DFT results

| Formula | Space group | Theory | Elastic constant (C11) [GPa] | Elastic constant (C12) [GPa] | Elastic constant (C13) [GPa] | Elastic constant (C33) [GPa] | Elastic constant (C44) [GPa] | Elastic constant (C66) [GPa] |
|---|---|---|---|---|---|---|---|---|
| ScTiRh2 | P4/mmm | r²SCAN | 267 | 100 | 137 | 219 | 58.9 | 49.5 |
| Pt2TaTi5 | P-4m2, tetragonal | r²SCAN | 269 | 107 | 114 | 335 | 72.5 | 74.2 |